Simulation summary

formula & system & functional & remark & interaction potential at an internuclear distance of 0.35 Å [eV] & interaction potential at an internuclear distance of 0.4 Å [eV] & interaction potential at an internuclear distance of 0.45 Å [eV] & interaction potential at an internuclear distance of 0.5 Å [eV] & interaction potential at an internuclear distance of 0.6 Å [eV] & interaction potential at an internuclear distance of 0.7 Å [eV] \\
\hline
silver–tin neutral-atom pair in isolation & pair energy minus the sum of the isolated-atom energies, lowest state found & scalar-relativistic Hartree-Fock & not checked against measurements & 8953.1 & 6190.0 & 4484.2 & 3345.4 & 1911.6 & 1100.5 \\